Task: estimate the DFT-PBE result for Nb<sub>4</sub>Ni<sub>2</sub>C [Fd-3m, no. 227].
Answer: atomic volume 14.4 A^3/atom

Task: estimate the DFT-PBEsol result for monoclinic NaOH.
Answer: lattice parameter a 3.407 angstrom, b-axis lattice constant 3.371 angstrom, length of lattice vector c 5.666 angstrom, mass density 2.137 g/cm3, mean nearest-neighbour distance 1.419 angstrom and interaxial angle β in the conventional cell 107.2 deg
Experiment gives NaOH (Cmcm) a density of 2.03 g/cm³.

Task: estimate the PET-OMat-S (machine-learned potential) result for MnZnO2 [Pmc21] (-2% biaxial strain in the (001) plane).
Answer: atomic volume 13.0 A^3/atom

Q: What does HSE06@PBE give for K2TaNbO6 [P4/mmm] (at 4 GPa)?
A: The calculated E<sub>g</sub> is 3.55 eV.
Experiment gives KTa0.5Nb0.5O3 (alloy) at ambient pressure a band gap of 3.6 eV.

Task: estimate the DFT (LDA) result for HfSnSe<sub>4</sub> [R-3m, no. 166].
Answer: density of states N(E) averaged over approximately E<sub>F</sub> ± 0.2 eV 0.355 states/eV per atom

Q: What does LDA+SOC give for TiNb<sub>2</sub>CN<sub>2</sub> [P3m1, no. 156]?
A: The density of states N(E) averaged over approximately E<sub>F</sub> ± 0.2 eV is 0.461 states/eV per atom.

Task: estimate the GFN1-xTB (tight binding) result for SnGeSi [Pmm2, no. 25] (uniaxially strained by +1.5% along [001]).
Answer: strain energy 0.983 meV atom⁻¹ and uniaxial stress σ (positive in tension) 0.696 GPa

Task: estimate the PBE+U result for Li2CaCoF7 [Ima2].
Answer: formation energy -3.08 eV atom⁻¹